DFT results

At the r²SCAN level, He at a vacancy trap on the Al sublattice of AuAl2 (Fm-3m) (He coordination: 7 Al + 6 Au) shows a QTAIM atomic charge q(He) of -0.10 e and a Bader atomic volume of helium of 6.0 Å³.
At the r²SCAN level, an interstitial helium atom (He_i) in Mo3Al (Pm-3n) (lowest-energy site, He coordinated by 3 Mo and 2 Al) shows a QTAIM atomic charge q(He) of -0.20 e and a Bader atomic volume of helium of 3.6 Å³.